Simulation summary

FeLiGe2O6 (space group C2/c, #15) was studied in r2SCAN+U, where its calculated band gap equals 2.9 eV. Within DD-r2SCANH with spin-orbit coupling, MgCsP (space group P4/nmm, #129) is found to have an excess of the least direct gap over the band gap by DD-r2SCANH of 0.04 eV.